Simulation summary

| Compound | Symmetry | Functional | Result |
|---|---|---|---|
| HgZnSe2 | P3m1 | GGA-PBE | GH 17.91 GPa; Young's modulus (Voigt–Reuss–Hill average) 47.78 GPa; c11 69.19 GPa; c12 37.23 GPa; c13 32.09 GPa; c33 93.81 GPa |
| Zn7SSe6 | Imm2 | Stillinger-Weber (force field) | GH 29.37 GPa; Young's modulus (Voigt–Reuss–Hill average) 77.13 GPa; ν_VRH 0.313; polycrystalline longitudinal sound velocity 4.598 km/s; aggregate shear-wave velocity VS 2.398 km/s; Debye temperature (elastic) 283.5 K |